DFT results

* rhombohedral ordered Ge$_{0.25}$Si$_{0.75}$ (space group R$\bar{3}$m, #166), (01$\bar{1}$5) surface: r2SCAN+rVV10 surface energy γ 1.48 J m-2
* triclinic Mg$_{15}$BeSnSi$_{15}$As$_{24}$P$_{8}$ (space group P1, #1), (1 2 $\bar{2}$) surface: DFT-r2SCAN surface energy γ 0.76 J m-2
* orthorhombic MnSn$_{2}$O$_{5}$ (space group Cmcm, #63), (1 1 0) surface: DFT-r2SCAN surface energy γ 0.84 J m-2
* orthorhombic Na$_{2}$Ni$_{3}$Ge$_{5}$ (space group Ibam, #72), (1 0 1) surface, without spin polarization: r2SCAN+rVV10 surface energy γ 0.98 J m-2
* NiIr2O6 (space group P321), (11-21) surface: DFT-r2SCAN surface energy γ 1.61 J m-2
* hexagonal CsTaWN$_{4}$ (space group P6$_{3}$, #173), (10$\bar{1}$0) surface: r2SCAN+rVV10 surface energy γ 1.52 J m-2
* monoclinic Ti$_{3}$TaNbC$_{4}$N (space group Cm, #8), (1 0 $\bar{3}$) surface: DFT-r2SCAN surface energy γ 1.70 J m-2
* IrGa32As7P24 (space group P-43m), (110) surface: DFT-r2SCAN surface energy γ 0.85 J m-2
* eta′-Cu$_{6}$Sn$_{5}$, (1 0 0) surface: RPBE surface energy γ 0.63 J m-2
* Sc4RuCl6 (010) (space group Pbam): r2SCAN+rVV10 surface energy γ 0.26 J m-2
* hexagonal Zr$_{5}$N$_{6}$ (space group P6$_{3}$/mmc, #194), (11$\bar{2}$2) surface: DFT-r2SCAN surface energy γ 2.05 J m-2
* arsenopyrite-type RuSbS, (1 1 $\bar{1}$) surface: DFT-r2SCAN surface energy γ 1.27 J m-2